Simulation summary

- Mg3PdAg2 [P4/mmm]: DFT-r2SCAN energy below which phonons contribute half of the electrical resistivity at 77 K 9.5 meV